Crystal  Space group  Case  Method  Result
Nd-Ni-Ga compound NdNiGa2  Cmmm  -  DFT-r2SCAN  D<sub>calc</sub> 7.53 g/cc; formation energy with respect to competing phases -19 meV/atom; total density of states (TDOS) at E<sub>F</sub> 0.56 per eV per atom
RuGd<sub>3</sub>O<sub>7</sub>  Cmcm  -  r2SCAN+rVV10  D<sub>calc</sub> 8.01 g/cc; formation energy with respect to competing phases -14 meV/atom; energy of cohesion 6.61 eV per atom
Ga<sub>2</sub>AsSe  P4/mmm  -  r2SCAN+rVV10  magnetization M 0.00 μB/atom
Ru<sub>5</sub>Ta<sub>3</sub>B<sub>2</sub>  P4/mbm  F interstitial (F<sub>i</sub>)  DFT-r2SCAN  interstitial fluorine binding energy -0.64 eV; partial atomic volume of a single added F atom 11.2 Å^3; M<sub>tot</sub>(host cell + one F atom) − M<sub>tot</sub>(host cell) 0.00 Bohr magnetons
SnIn<sub>2</sub>ZnO<sub>6</sub>  R3  -  r2SCAN+rVV10  splitting between the lowest and next conduction bands at the conduction band minimum 4.16 eV; minimum splitting between the top two valence bands near the VBM 0.00 eV; minimum eigenvalue of the hole effective-mass tensor 3.82 m0; hole effective mass in the heaviest direction 4.42 m0; abs(E<sub>v</sub>↑ − E<sub>v</sub>↓) 0.00 eV; energy separation between the highest and second-highest valence bands at the VBM k-point 0.14 eV
(051) PdTbGe surface  Imm2  -  DFT-r2SCAN  surface energy γ 1.39 J m⁻²
BaAu4Zn6  P-6m2  -  DFT-r2SCAN  D<sub>calc</sub> 10.58 g/cc; formation energy with respect to competing phases 45 meV/atom; energy of cohesion 2.57 eV per atom; total density of states (TDOS) at E<sub>F</sub> 0.45 per eV per atom
Zn<sub>3</sub>HgS<sub>4</sub>  Pmn2<sub>1</sub>  Li replacing Zn (LiZn)  the study of a defect (r2SCAN, against HSE06's band edges)  mid-gap defect formation energy in the most favourable chemical-potential limit 0.07 eV
(0001) Sn<sub>3</sub>Zr<sub>5</sub>C surface  P6<sub>3</sub>/mcm  -  r2SCAN+rVV10  surface energy γ 1.90 J m⁻²
Sc9Al3N2  P-3m1  -  DFT-r2SCAN  calculated electronic band gap 0.00 eV
MgNiIn4  I4/mcm  (110) surface, no spin  DFT-r2SCAN  workfunction 3.96 eV
Be<sub>2</sub>ZnSe<sub>3</sub>  Cc  -  r2SCAN+rVV10  D<sub>calc</sub> 4.72 g/cc; formation energy with respect to competing phases 12 meV/atom; energy of cohesion 3.81 eV per atom
Ga<sub>2</sub>InN<sub>3</sub>  Cmc2<sub>1</sub>  -  G0W0 with spin-orbit coupling  calculated electronic band gap 2.28 eV
Sc4TiN5  I4/mmm  -  DFT-r2SCAN  volume 10.9 Å3/atom
AgMg2AlSe4  Pmn21  (120) surface  DFT-r2SCAN  surface energy γ 0.43 J m⁻²
Sc<sub>5</sub>O<sub>2</sub>  C2/m  -  DFT (LDA)  shear modulus 42 GPa; E 111 GPa
HfSnO4  P2/c  ion: Cu, by: interstitial, directions: 1  r2SCAN (on a learned potential's structures, which DFT didn't relax again where its forces were small, with any size correction from that potential's own relaxations)  diffusion barrier of interstitial copper along the most favourable path 0.299 eV
Cu<sub>2</sub>RhZr  I4/mmm  -  DFT-r2SCAN  enthalpy of formation -0.44 eV per atom
(40-1) eta2-AlCu surface  C2/m  -  r2SCAN+rVV10  workfunction 4.48 eV
In<sub>2</sub>CdSiN<sub>4</sub>  I-42m  -  DFT-r2SCAN  volume 13.6 Å3/atom
(010) CuNiSc surface  Cmcm  spin-unpolarized  DFT-r2SCAN  surface energy γ 1.78 J m⁻²
CrGe  P213  -  DFT-r2SCAN  D<sub>calc</sub> 7.06 g/cc; formation energy with respect to competing phases 69 meV/atom; energy of cohesion 3.62 eV per atom; total density of states (TDOS) at E<sub>F</sub> 0.36 per eV per atom
Ta<sub>5</sub>B<sub>6</sub>  Cmmm  -  DFT-PBEsol  enthalpy of formation -0.85 eV per atom
alpha-LiAlO2  R-3m  -  G0W0 from r2SCAN  calculated minimum direct gap minus fundamental gap from G0W0, excluding exciton binding 0.11 eV
(110) GaZnZr<sub>6</sub> surface  Pm-3  -  DFT-r2SCAN  surface energy γ 1.97 J m⁻²
Zr<sub>7</sub>CaSrO<sub>16</sub>  R3  -  r2SCAN0  enthalpy of formation -3.76 eV per atom
HfIn<sub>2</sub>I<sub>6</sub>  R-3  -  DFT-HSE06  calculated direct band gap 2.56 eV; bandgap calculated with spin–orbit coupling (SOC) 2.36 eV
(10-3) PdCu<sub>2</sub>Te<sub>6</sub> surface  P2<sub>1</sub>/c  -  r2SCAN+rVV10  workfunction 4.89 eV
V4S9Br4  P4/nmm  -  DFT-HSE06  calculated electronic band gap 1.62 eV
CoZn3  I4/mmm  -  DFT-r2SCAN  volume 12.4 Å3/atom
(20-1) Bi<sub>4</sub>K<sub>4</sub>Cs surface  C2/m  -  r2SCAN+rVV10  surface energy γ 0.23 J m⁻²
(114) AlCu<sub>3</sub>Pt<sub>4</sub> surface  I4/mmm  slab: large  the study of adsorption in BEEF-vdW (on RPBE's structures)  BEEF-vdW ensemble uncertainty in the H adsorption energy 0.09 eV; BEEF-vdW ensemble uncertainty in the S adsorption energy 0.20 eV; BEEF-vdW ensemble standard deviation of E<sub>ads</sub>(H) − E<sub>ads</sub>(S) 0.15 eV